First-principles data

Within r2SCAN meta-GGA, Y2Sc4Ni3C3 (#15) is found to have a mean Bader basin volume (Y) of 15.6 Å³, a mean Bader basin volume (Sc) of 10.2 Å³, a mean Bader basin volume (Ni) of 22.2 Å³ and a mean Bader basin volume (C) of 17.1 Å³.
RaAl2Se4 (#97) was studied in r2SCAN+rVV10, where its mean Bader basin volume (Ra) equals 32.2 Å³, its mean Bader basin volume (Al) equals 6.0 Å³ and its mean Bader basin volume (Se) equals 40.0 Å³.
Within r2SCAN meta-GGA, NaH2As3O9 (P-1) is found to have a mean Bader basin volume (Na) of 8.8 Å³, a mean Bader basin volume (H) of 1.4 Å³, a mean Bader basin volume (As) of 7.0 Å³ and a mean Bader basin volume (O) of 15.7 Å³.
Within r2SCAN meta-GGA, ScZn2In (Ama2) is found to have a mean Bader basin volume (Sc) of 12.3 Å³, a mean Bader basin volume (Zn) of 18.6 Å³ and a mean Bader basin volume (In) of 24.1 Å³.
BaCu2In3 (#191) was studied in r2SCAN meta-GGA, where its mean Bader basin volume (Ba) equals 27.5 Å³, its mean Bader basin volume (Cu) equals 18.0 Å³ and its mean Bader basin volume (In) equals 25.1 Å³.
Within r2SCAN+rVV10, C7H6ClNS (#2) is found to have a mean Bader basin volume (C) of 10.0 Å³, a mean Bader basin volume (H) of 5.1 Å³, a mean Bader basin volume (N) of 16.0 Å³, a mean Bader basin volume (S) of 30.4 Å³ and a mean Bader basin volume (Cl) of 29.4 Å³.
Within r2SCAN meta-GGA, Hf2BN (#63) is found to have a mean Bader basin volume (Hf) of 12.7 Å³, a mean Bader basin volume (B) of 11.6 Å³ and a mean Bader basin volume (N) of 12.2 Å³.
Ca3In2Ga9 (Immm) was studied in r2SCAN meta-GGA, where its mean Bader basin volume (Ca) equals 14.7 Å³, its mean Bader basin volume (In) equals 24.9 Å³ and its mean Bader basin volume (Ga) equals 22.3 Å³.
Within r2SCAN+rVV10, CaSn2Sb (#123) is found to have a mean Bader basin volume (Ca) of 14.3 Å³, a mean Bader basin volume (Sn) of 29.2 Å³ and a mean Bader basin volume (Sb) of 34.0 Å³.
Am2(CN2)3 (C2/m) was studied in r2SCAN meta-GGA, where its mean Bader basin volume (Am) equals 18.6 Å³, its mean Bader basin volume (C) equals 6.2 Å³ and its mean Bader basin volume (N) equals 16.0 Å³.
Mg2Cr3TiS8 (#166) was studied in r2SCAN meta-GGA, where its mean Bader basin volume (Mg) equals 6.4 Å³, its mean Bader basin volume (Cr) equals 9.9 Å³, its mean Bader basin volume (Ti) equals 9.6 Å³ and its mean Bader basin volume (S) equals 27.0 Å³.
Within r2SCAN+rVV10, Ba3GeSe4 (#6) is found to have a mean Bader basin volume (Ba) of 28.0 Å³, a mean Bader basin volume (Ge) of 25.1 Å³ and a mean Bader basin volume (Se) of 39.0 Å³.
Within r2SCAN+U+rVV10, K3Na3VI8 (R-3m) is found to have a mean Bader basin volume (K) of 22.5 Å³, a mean Bader basin volume (Na) of 10.3 Å³, a mean Bader basin volume (V) of 14.2 Å³ and a mean Bader basin volume (I) of 54.6 Å³.
Fe2Si (diiron silicide) (#123) was studied in r2SCAN meta-GGA, where its mean Bader basin volume (Fe) equals 10.8 Å³ and its mean Bader basin volume (Si) equals 10.6 Å³.
KClO2 (Cmcm) was studied in r2SCAN meta-GGA, where its mean Bader basin volume (K) equals 19.7 Å³, its mean Bader basin volume (Cl) equals 19.2 Å³ and its mean Bader basin volume (O) equals 16.2 Å³.
Within r2SCAN+rVV10, Cs4GaBr7 (#5) is found to have a mean Bader basin volume (Cs) of 39.8 Å³, a mean Bader basin volume (Ga) of 12.2 Å³ and a mean Bader basin volume (Br) of 42.2 Å³.
Within r2SCAN meta-GGA, BaMgAgZn2 (Imm2) is found to have a mean Bader basin volume (Ba) of 28.1 Å³, a mean Bader basin volume (Mg) of 9.3 Å³, a mean Bader basin volume (Ag) of 31.8 Å³ and a mean Bader basin volume (Zn) of 25.9 Å³.
Within r2SCAN meta-GGA, FeAsP (#10) is found to have a mean Bader basin volume (Fe) of 10.1 Å³, a mean Bader basin volume (As) of 15.9 Å³ and a mean Bader basin volume (P) of 15.4 Å³.
Within r2SCAN+rVV10, C6H6N4NiS2 (#19) is found to have a mean Bader basin volume (Ni) of 9.2 Å³, a mean Bader basin volume (C) of 10.0 Å³, a mean Bader basin volume (N) of 18.0 Å³, a mean Bader basin volume (H) of 6.0 Å³ and a mean Bader basin volume (S) of 27.7 Å³.
Within r2SCAN+rVV10, SrAg2SnSe2S2 (#5) is found to have a mean Bader basin volume (Ag) of 21.4 Å³, a mean Bader basin volume (Sr) of 20.2 Å³, a mean Bader basin volume (Sn) of 18.1 Å³, a mean Bader basin volume (Se) of 31.3 Å³ and a mean Bader basin volume (S) of 28.0 Å³.
Within r2SCAN+rVV10, In(O2)F4 (#12) is found to have a mean Bader basin volume (In) of 10.9 Å³, a mean Bader basin volume (O) of 10.6 Å³ and a mean Bader basin volume (F) of 12.6 Å³.
Within r2SCAN meta-GGA, Cr2RhN (#160) is found to have a mean Bader basin volume (Cr) of 9.3 Å³, a mean Bader basin volume (Rh) of 16.8 Å³ and a mean Bader basin volume (N) of 9.2 Å³.
KNaCmNbO5 (P4/nmm) was studied in r2SCAN meta-GGA, where its mean Bader basin volume (K) equals 20.1 Å³, its mean Bader basin volume (Na) equals 8.1 Å³, its mean Bader basin volume (Cm) equals 16.9 Å³, its mean Bader basin volume (Nb) equals 10.3 Å³ and its mean Bader basin volume (O) equals 15.9 Å³.
Within r2SCAN+rVV10, C14H8N2O9Ru3 (#2) is found to have a mean Bader basin volume (N) of 10.5 Å³, a mean Bader basin volume (H) of 6.7 Å³, a mean Bader basin volume (Ru) of 14.9 Å³, a mean Bader basin volume (C) of 10.1 Å³ and a mean Bader basin volume (O) of 19.7 Å³.